First-principles data

Formula	Space group	Case	Theory	Remark	Result
unsupported 8-cation-layer (011) slab cleaved from ferroelectric o-HfO2 (Pca21)	-	polar axis c, at +1.5% biaxial strain, with 1 × (OH⁻ added on the positive face and H⁺ added on the negative face) per 38 Å² cell	HSE06 on r²SCAN+rVV10 geometries	not checked against measurements; sensitive to the arrangement of H; the k-mesh can miss a band edge	ionisation potential at the positive polar surface 7.75 eV; VBM depth below the vacuum level of the negative polar face 6.00 eV; electron affinity (EA) on the face with positive polarisation charge 3.06 eV; E_ea (negatively polarised face) 1.31 eV; calculated bandgap energy (counting any surface states) 4.7 eV
(0001) surface of ruthenium carrying 8.9 O per nm² on the terrace	-	etch step *RuO2 + *O → RuO3(g) (the Ru is an adatom, and takes O from the terrace), 1.01 nm² cell	r²SCAN+rVV10	-	ZPE(TS) − ZPE(IS) -0.04 eV; ZPVE correction to the reaction energy to the isolated products -0.06 eV
h-boron nitride	-	point defect Ti_B	HSE06	less sure for a partly filled d or f shell; the host's gap may be too narrow; this method missed its lab check	transition level ε(+1/0) measured from the VBM 3.11 eV; transition level ε(+1/0) measured down from the CBM 2.41 eV; transition level ε(0/-1) measured from the VBM 4.52 eV; transition level ε(0/-1) measured down from the CBM 0.99 eV
electron-impact dissociative attachment of MoF2Cl gas forming MoFCl and F⁻	-	-	ωB97M-V//ωB97X-D3(BJ)	not checked against measurements	thermochemical threshold E_th(0 K) 2.00 eV
amorphous SiO2 with 4.1 OH per nm²	-	reaction Ru(tmm)(CO)3 → Ru(tmm)(CO)2* + CO (Ru(tmm)(CO)3 = tricarbonyl(trimethylenemethane)ruthenium) at a full inhibitor layer of tris(dimethylamino)(methyl)silane (bound by SiMe(NMe2)3 + H* → SiC5H15N2* + C2H7N; 1.4 per nm²), less one molecule per cell,, 1.45 nm² cell	HSE06-D3(BJ)//r²SCAN+rVV10	not checked against measurements; an unconfirmed saddle; one patch of a glass that a learned potential made; the slab has a lower form	ΔE‡ relative to the separated reactants 1.06 eV; E_TS − E_IS, with the adsorbed state as initial state (IS) 1.91 eV; change in transition-state energy due to the inhibitor (inhibited − uninhibited, most favorable site on each) 0.12 eV
cleavage of the Si–O bond in the Al silicate model cluster Si(OH)3-OAl(OH)2(H2O) by aqueous HF	-	3 further explicit waters, etchant at 1 mol/L, associative path	ωB97M-V/SMD//B3LYP-D4	this method missed its lab check; in ωB97M-V/SMD it lies below a neighboring minimum, so is no barrier from that side; includes the metal's uptake of water; the metal may hold too few waters; forms with a further bridge, which can be much lower, were left out	ΔG‡ of TS2 (2 H transfers) measured from the separated reactants at 25 °C 26.6 kJ mol⁻¹
an extra Al atom in amorphous In2O3	-	charge +3, mean over cells	HSE06 on r²SCAN geometries	not checked against measurements; a learned potential made the glass	activation barrier for moving 10 Å from the ground-state site 3.19 eV
the gas-phase ligand exchange SiHCl3 + AlI3 → SiHCl2I + AlClI2	-	-	PW6B95-D3(BJ)//ωB97X-D3(BJ)	not checked against measurements	298 K reaction enthalpy 10.0 kJ mol⁻¹
CCHCO/Co(0001)	-	-	optB88-vdW//rev-vdW-DF2	the same calculation in rev-vdW-DF2 missed its lab check	formation energy referenced to gas-phase CH4, H2O and H2 4.12 eV
clean Ge(100)-p(2×2) with buckled dimers	-	Cl atom (in Cl3Si; bonded to Si; one of 3 alike) of reacted SiCl4 (split into Cl3Si (on Ge) and Cl (on Ge)), coverage 0.78 per nm²	r²SCAN ΔSCF on r²SCAN+rVV10 geometries	its lab check passed, but had no case like this; other products may be lower	Cl 2p3/2 binding energy (referenced to the vacuum level of the adsorbate-free surface, calibrated to one measured line) 204.56 eV
diamond cubic elemental silicon	Fd-3m, no. 227	Al_Si–Co_i, charge 0, spin 1, about C3v symmetry, nucleus: Co with 1 Al at 2.42 Å and 9 Si at 2.47 to 2.77 Å, part of the defect and with the most spin	DD-PBE0 on HSE06 geometries	transition-metal guests' couplings missed their lab check; the orbital term is left out, and may be large	one-third of the trace of the ⁵⁹Co hyperfine tensor -113 MHz; anisotropic ⁵⁹Co hyperfine parameter b (A∥ = a + 2b) 9.59 MHz
amorphous InGaZnO4	-	Ga atom (bonded to 5 O; 3.64 Å from the defect) at interstitial H (charge +1; as a hydroxyl; nearest metals Ga at 2.6 Å, In at 2.6 Å, Zn at 2.6 Å, Zn at 2.9 Å and Ga at 3.2 Å)	HSE06 on r²SCAN geometries	such values missed their lab check; a learned potential made the glass; includes a lasting rearrangement of the glass	quadrupole interaction constant C_Q of the ⁷¹Ga nucleus 18.7 MHz
dissociation of Ti(cyclo[CCHCHCHCH])* into Ti* and cyclo[CCHCHCHCH]* on the Al-terminated Al3Ti(110) surface	-	-	optB88-vdW//rev-vdW-DF2	this method puts whole depositions too far uphill	surface reaction energy ΔE, each adsorbate in its own cell 1.81 eV
C	Fd-3m	H on C's site, neutral, 1 unpaired electron, H relaxed off the site	PBEsol	its small supercell probably lowers the symmetry; from a small supercell, whose images affect the defect strongly	interatomic distance between H and the closest of the carbon atoms neighboring it or its unrelaxed position 1.08 angstrom; stretching constant k(H–C) for the nearest C among atoms neighboring H or its starting site 29.4 eV/Å²; H–C distance for the 2nd nearest C atom among the neighbors of H and of its initial site 1.93 angstrom; longitudinal force constant between H and the 2nd nearest of the C atoms neighboring it or its starting site 1.3 eV/Å²; distance r(H–C) to the 3rd nearest of the C atoms adjacent to H or to its site before relaxation 1.95 angstrom; longitudinal spring constant between hydrogen and its 3rd nearest carbon atom among the neighbors of its relaxed and initial positions 0.8 eV/Å²
gaseous NiCl2(cod)⁻	-	doublet, anion of: dichloro(1,5-cyclooctadiene)nickel	ωB97X-D3(BJ)	-	central atom–ligand distance d(Ni–Cl) 2.321 angstrom; minimum center–ligand bond length r(Ni–C) 2.118 angstrom; largest Ni–C separation between centre and ligand 2.176 angstrom; Cl–Ni–Cl interatomic angle 113 deg; Cl-Ni-cod angle 124 degrees
SiH2(NHtBu)2 adsorbed on Mo(110), with half a layer of O in threefold hollows (2×1)	-	coverage 0.55 per nm², intact	vdW-DF2	not checked against measurements; at best metastable, as a reacted form is lower in r2SCAN+rVV10	adsorption energy (negative if bound) -1.04 eV